First-principles data

* LuZnGe (P63/mmc): optB86b-vdW formation energy -0.54 eV per atom
* TaV2Rh3Ni6 (C2/m), +4.5% biaxial strain in the (100) plane: DFT-LDA density of states within about 0.4 eV of the Fermi level 1.022 states/eV per atom
* Ru2RhNi2Pt5 (R-3m): r2SCAN+rVV10 density of states within about 0.2 eV of the Fermi level 1.455 states/eV per atom
* Hf3Br2Cl4 (P3m1): HSE06+D3 calculated band gap 1.13 eV
* Pt5LiAg2 (I4/mmm): PET-MAD-S 1.6 (machine-learned potential) (remark: without LO-TO splitting) highest zone-center phonon frequency 391 cm⁻¹
* Bi2In2Sb2S9 (C2/m): r2SCAN+D3(BJ) hole mass (harmonic mean over directions) 0.647 m_e
* Co6Li2CdSi3 (Cmmm), on the lattice of Co6Zn2CdSi3: PBEsol+DMFT largest lasting moment of a d shell in the paramagnet 0.205 μB, largest instantaneous moment of a d shell 1.337 μB, mass enhancement of the quasiparticles 1.512
* Cu4HfZrSe6 (Pm): HSE06+D3(BJ) calculated band gap 1.08 eV
* C4H4GaI3N2 (P-1), -1.6% isotropic strain within the (001) plane: r2SCAN+D3(BJ) (remark: doubtful) mean electron effective mass 5.92 electron masses
* Ca2TaN3 (C2/m): SevenNet-0 (machine-learned potential) lowest optical phonon at the zone centre (negative if imaginary) -33.53 cm⁻¹
* La2Rh4FeSb3 (P-4m2), on the lattice of La2Rh4FeAs3: DFT (PBEsol) density of states within about 0.2 eV of the Fermi level 0.586 states/eV per atom, spin polarisation near the Fermi level -7.93 %, shear modulus (Hill average) 59.23 GPa, Young's modulus (Hill average) 164.1 GPa, elastic constant C11 294.2 GPa, elastic constant C12 177.2 GPa
* Ba2La2O5 (P21/c): r2SCAN meta-GGA (remark: doubtful) mean electron effective mass 1.93 electron masses